formula  space group  system  method  remark  result
AlB<sub>4</sub>N<sub>5</sub>  #44  N-site C (next to 3 B), on 1 of 25 sublattice sites  HSE  -  lattice constant a 2.654 Å; lattice constant b 13.36 Å; lattice constant c 3.763 Å; mean distance from the doped site to its 3 nearest neighbours 1.592 Å; change in volume per atom 0.692 %
Zr<sub>2</sub>TiZn<sub>3</sub>  #123  (101)-oriented surface, 12.2 Å thick layer  r²SCAN  -  mean distance to the nearest neighbour 2.770 Å; distance between the film's outermost nuclei 11.64 Å; shortest distance between two atoms 2.675 Å
Ba<sub>2</sub>Ti<sub>6</sub>O<sub>13</sub>  #12  Ti-site Lu (site 3 of 3), on 1 of 12 sublattice sites  SOGGA11  doubtful: it includes the strain energy of another functional's geometry  substitution energy -0.71 eV
SnSSe  #12  nanosheet, 2 layers thick  r2SCAN+D3(BJ)  doubtful  electron effective mass 0.35 m_e
TaMoN  Cm  (010) surface, 5.9 Å film  r²SCAN  doubtful: the cells may differ in a second way, such as a distortion that only some of them made, so their differences needn't come from the stated change  density of states within about 0.2 eV of the Fermi level 0.563 states/eV per atom
Sr2RhPt3Si4  P-4m2  neutral Pt interstitial, 30-atom cell  AM05  -  density of states within about 0.4 eV of the Fermi level 0.457 states/eV per atom
Co<sub>3</sub>Si  #139  -  HSE  -  magnetic moment 1.24 μB/atom
Ca2CdI6  C2/m  sheet, 1 layer  LDA  doubtful: it includes the strain energy of another functional's geometry  formation energy -1.56 eV/atom
MgSn<sub>2</sub>  #189  Mg-site Au, on 1 of 12 sublattice sites  GGA-PBEsol  doubtful  substitution energy -0.29 eV
In<sub>4</sub>Ga<sub>3</sub>AlAs<sub>8</sub>  #6  neutral In vacancy (site 3 of 4), supercell of 32 atoms  LDA  doubtful: the moment doesn't fit the electron count, so bands are partly filled on this k-mesh  net spin moment of the cell 0.852 μB; largest spin moment on one atom 0.363 μB
InAl<sub>2</sub>C  #194  In-site Ga, on 1 of 8 sublattice sites  GGA-PBEsol  -  substitution energy -0.13 eV
Ti5Cu3  P4/mmm  Mg substituting for Ti (site 2 of 3), 1 in 20  r2SCAN+rVV10  -  density of states within about 0.4 eV of the Fermi level 0.937 states/eV per atom
InAl<sub>5</sub>  #10  -  vdW-DF-cx  doubtful  density of states within about 0.4 eV of the Fermi level 0.363 states/eV per atom
Ru<sub>2</sub>CuAl<sub>3</sub>  #129  neutral interstitial C atom, 24-atom cell, μ<sub>i</sub> = μ<sub>i</sub>(pure element)  r2SCAN+SOC  doubtful: it includes the strain energy of another functional's geometry  formation energy 3.35 eV
UBN  Cmcm  (100) surface, 7.1 Å film  r2SCAN+SOC  doubtful: it includes the strain energy of another functional's geometry  surface energy 2.61 J/m2
Al<sub>5</sub>PNAsSb<sub>2</sub>  #8  -  SevenNet-0 (machine-learned potential)  -  bulk modulus 68 GPa
Cs<sub>2</sub>GeSe<sub>4</sub>  #12  Cs-site Rb (site 2 of 2), on 1 of 12 sublattice sites  HSE  -  substitution energy 0.17 eV
FeCoHfSi2  I-4m2  -  BLYP  -  calculated band gap 0.00 eV
Ti<sub>5</sub>TaAl<sub>2</sub>C<sub>4</sub>  #164  neutral Al-on-Ti antisite (site 2 of 3), supercell of 48 atoms  r²SCAN  -  density of states within about 0.4 eV of the Fermi level 0.333 states/eV per atom
NaBiF6  R-3  neutral F interstitial, supercell of 32 atoms  LDA  -  net spin moment of the cell 1 μB; largest spin moment on one atom 0.521 μB
CaMg<sub>4</sub>Sn<sub>3</sub>  #123  neutral Mg vacancy, 32-atom cell, μ<sub>i</sub> = μ<sub>i</sub>(pure element)  PET-OMAD-S (machine-learned potential)  -  formation energy 0.75 eV
Y<sub>4</sub>ZrN<sub>5</sub>  #87  neutral Y vacancy, 30-atom cell, μ<sub>i</sub> = μ<sub>i</sub>(pure element)  HSE  doubtful: it includes the strain energy of another functional's geometry  formation energy 4.61 eV
Ga<sub>8</sub>Al<sub>2</sub>N<sub>4</sub>As<sub>3</sub>P<sub>3</sub>  #6  -  HSE  doubtful: it includes the strain energy of another functional's geometry  formation energy -0.28 eV/atom
Ga<sub>2</sub>Al<sub>6</sub>N<sub>6</sub>AsP  #8  -  r²SCAN  -  mean distance from As to its 4 nearest neighbours 2.292 Å; mean distance from P to its 4 nearest neighbours 2.253 Å